DFT results

Within r2SCAN molecular dynamics, the recoil ejection of F from the surface of initially bare cubic TaN(100), then modified (N replaced by 3 F: 5.2 per nm²) (F knocked outward at 0° to the surface normal, no atom higher, 2 F-Ta bonds to the substrate, 0.77 nm² supercell at 0 K) (remark: not checked against measurements) is found to have an outward kinetic energy of the emitted fluorine atom far from the surface, estimated for a recoil of 8.78 eV of 2.62 eV. The recoil ejection of F from the surface of α-Al₂O₃ (0001) surface after substituting 2 F for O at 0.7 per square nanometre, starting from the bare surface (F atom 2.33 Å below the topmost atom, with 3 F-Al bonds to the surface, recoil along the outward surface normal, 1.37 nm² cell, 0 K) was studied in r2SCAN molecular dynamics (remark: not checked against measurements), where its outward kinetic energy of the emitted fluorine atom far from the surface, estimated for a recoil of 14.97 eV equals 0.30 eV.